{"formula": "(111)-oriented CoSi₂ with a bare surface ending in the atomic planes Si, Co, Si", "case": "surface Si atom (bonded to 3 Co and 3 Si, and to Cl of the adsorbate; level with the adsorbate-free surface's top heavy atom) beside intact adsorbed WCl5, coverage 0.91 per nm²", "xc": "r²SCAN+rVV10", "remark": "may be in another magnetic state; at best metastable, as a reacted form is lower", "shortest Si–Co bond length [Å]": 2.27, "max. Si-Co bond distance [Å]": 2.29, "lower end of the Si–Si bond-length range [Å]": 2.56, "upper end of the Si–Si bond-length range [Å]": 2.60, "distance from surface Si to the bonded Cl atom of the adsorbate [Å]": 2.16}